Simulation summary

PdCuSn8 (space group C222), constrained to the PdAuSn8 lattice
functional: TPSS
mean density of states in a window of roughly ±0.2 eV centred on EF: 0.400 states/eV per atom

cuprite-type disilver oxide
functional: LDA+U
remark: doubtful: the gap is so narrow that the bands may be crossed or inverted
calculated band gap: 0.11 eV
measured: band gap 1.2 eV

CuNi4AlSe8 (space group F-43m)
functional: MS2
remark: doubtful: it includes the strain energy of another functional's geometry
heat of formation: -0.34 eV/atom

TiMoAl6 (space group P4/mmm)
functional: PBE
heat of formation: -0.36 eV/atom